Simulation summary

SrPdPt4 (P-6m2) by r2SCAN -> elastic constant (C11) 247 GPa, elastic constant (C12) 112 GPa, elastic constant (C13) 118 GPa, elastic constant (C33) 335 GPa, elastic constant (C44) 71.6 GPa
BaCa2Zn2Sn2 (No. 166) by r2SCAN -> mean Bader basin volume (Ba) 32.4 Å³, mean Bader basin volume (Ca) 14.6 Å³, mean Bader basin volume (Zn) 24.6 Å³, mean Bader basin volume (Sn) 44.1 Å³